Simulation summary

ordered InAs0.25P0.75 in Cm by WC (remark: doubtful: it includes the strain energy of another functional's geometry) → formation energy -0.2 eV per atom
ordered CsAgSe0.5Te0.5 in P4mm by SCAN0 → theoretical band gap 2.5 eV
RbMgAgTe2 in I-4m2 by PBEsol+D3(BJ) → volume 29 Å³ per atom
Al3RuWTi in Amm2 by r2SCAN+SOC (remark: doubtful: it includes the strain energy of another functional's geometry) → formation energy -0.4 eV per atom